| crystal | system | theory | remark | result |
|---|---|---|---|---|
| amorphous-phase InGaZnO4 | In atom (neighbours O at 2.09, 2.12, 2.20 and 2.27 Å; H at 1.82 Å; nearest metal Zn at 3.02 Å; 1.82 Å from the defect) at interstitial H (charge -1; as H on metal; nearest metals In at 1.8 Å, In at 2.0 Å, Ga at 2.7 Å, Zn at 2.7 Å and Zn at 3.0 Å) | r2SCAN | such values missed their lab check, which had only other elements; a learned potential made the glass; usually not the lowest form at this charge; includes a lasting rearrangement of the glass | C_Q (e²qQ/h) of ¹¹⁵In 242 MHz; asymmetry ηQ of the quadrupole coupling tensor 0.41 |
| In-Ga-Zn oxide (amorphous, 2:1:2 metal atomic ratio) | In atom (bonded to 5 O; 3.92 Å from the defect) at interstitial H (charge -1; as H on metal; nearest metals Ga at 1.7 Å, In at 1.9 Å, In at 3.0 Å, Ga at 3.0 Å and In at 3.2 Å) | LAK on r2SCAN geometries | such values missed their lab check, which had only other elements; a learned potential made the glass; usually not the lowest form at this charge | C_Q (e²qQ/h) of ¹¹⁵In 257 MHz |
| In-Ga-Zn oxide (amorphous, 10:1:1 metal atomic ratio) | In atom (bonded to 5 O at 2.00 to 2.17 Å), defect-free, quenched sample 1 | r2SCAN with semicore states | such values missed their lab check, which had only other elements; a learned potential made the glass; the sign means little, as η is near 1 | C_Q (e²qQ/h) of ¹¹⁵In 214 MHz |
| amorphous indium-gallium oxide (1:1 In:Ga) | In atom (bonded to 6 O at 2.10 to 2.36 Å) (the higher in coupling of 2 such), defect-free, quenched sample 3 | r2SCAN with semicore states | such values missed their lab check, which had only other elements; a learned potential made the glass | C_Q (e²qQ/h) of ¹¹⁵In 170 MHz |